Computed values

crystal & symmetry & case & functional & remark & surface energy [J/m2] \\
\hline
TaRh2 & I41/amd & (001) surface, 12.0 Å film & r2SCAN+SOC & - & 2.81 \\
In$_3$Ga$_2$P$_4$Sb (010) & Cm & 4.1 Å slab & TM & doubtful: it includes the strain energy of another functional's geometry & 0.57 \\
TaNi$_2$P$_2$ (10-11) & P-3m1 & 13.8 Å slab & HSE06 & doubtful: it includes the strain energy of another functional's geometry & 1.04 \\
MgPdAu6 & Fmmm & (110) surface, 11.7 Å film & PET-OMAD-S (machine-learned potential) & - & 1.03 \\